Formula & System & Functional & Remark & Result \\
\hline
OH-terminated α-cristobalite SiO2(101) with 4.9 single Si-OH groups per nm² & band of the antisymmetric C-H stretch of CH3 bonded to N (mixed with the symmetric C-H stretch of CH3 bonded to C; 2 modes per cell) at the reacting site before the step O-Hf(NEtMe)(OH)2* + H2O → O-Hf(OH)3* + HNEtMe (earlier: Hf(NEtMe)4 binds at O-H and loses NEtMe as HNEtMe, then H2O replaces the grafted group's NEtMe with OH, releasing HNEtMe (twice)), 1.6 nm² cell & r2SCAN+rVV10 & such values missed their lab check in r2SCAN+rVV10 & lowest harmonic normal-mode frequency within the band 3013 cm⁻¹; ν̃_harm of the band's highest-wavenumber component 3037 cm⁻¹; harmonic frequency (E ⊥ surface) 3025 cm⁻¹; IR frequency in the harmonic approximation, with the E-field along the surface 3037 cm⁻¹ \\
β-Si3N4(0001) with NH2 and NH coverages of 6.0 and 6.0 nm⁻² & band of the Si-N stretch of NH2 bonded to Hf and Si (the lower in wavenumber of 2 such; 2 modes per cell) at the reacting site before the step N-HfCl2(NH2)* + NH3 → N-HfCl(NH2)2* + HCl (earlier: HfCl4 binds at N-H and loses Cl as HCl, then NH3 replaces the grafted group's Cl with NH2, releasing HCl), 1.5 nm² cell & r2SCAN+rVV10 & such values missed their lab check in r2SCAN+rVV10; less sure, as it couples to atoms that were held & lowest harmonic normal-mode frequency within the band 764 cm⁻¹; ν̃_harm of the band's highest-wavenumber component 795 cm⁻¹ \\
bare Ru(0001) & band of the wag of H bonded to Ru and Si (2 modes per cell) at the reacting site after the step SiH3(NiPr2) → SiH3* + NiPr2*, 1.0 nm² cell & r2SCAN+rVV10 & such values missed their lab check in r2SCAN+rVV10; the product may have lower forms & lowest harmonic normal-mode frequency within the band 479 cm⁻¹; ν̃_harm of the band's highest-wavenumber component 494 cm⁻¹ \\
uncovered (111) face of iridium & band of the bend of CH bonded to two C and Ir (mixed with the C-C stretch of CH bonded to two C and Ir; the 2nd highest in wavenumber of 5 such; 2 modes per cell) at the reacting site before the step C5H5* + H* → CpH (earlier: CpH dissociates at a bond to H), 1.0 nm² cell & r2SCAN+rVV10 & such values missed their lab check in r2SCAN+rVV10 & lowest harmonic normal-mode frequency within the band 1255 cm⁻¹; ν̃_harm of the band's highest-wavenumber component 1277 cm⁻¹ \\
uncovered (110) face of molybdenum & band of the bend of CH bonded to two C and Co (mixed with the C-C stretch of CH bonded to two C and Co; the 4th highest in wavenumber of 6 such; 2 modes per cell) at the reacting site after the step CoCp(CO)2 → Co(C5H5)(CO)* + CO*, 1.1 nm² cell & r2SCAN+rVV10 & such values missed their lab check in r2SCAN+rVV10; the product may have lower forms & lowest harmonic normal-mode frequency within the band 1001 cm⁻¹; ν̃_harm of the band's highest-wavenumber component 1012 cm⁻¹ \\
Si(110) surface with all other sites capped by H & band of the Si-H stretch of SiH bonded to three Si (4 modes per cell) at the reacting site after the step SnCl4(g) → SnCl3* + Cl* (at two bonded surface atoms (bare Si and bare Si)), 1.3 nm² cell & r2SCAN+rVV10 & the product may have lower forms & lowest harmonic normal-mode frequency within the band 2180 cm⁻¹; ν̃_harm of the band's highest-wavenumber component 2194 cm⁻¹; harmonic frequency (E ⊥ surface) 2187 cm⁻¹; IR frequency in the harmonic approximation, with the E-field along the surface 2182 cm⁻¹ \\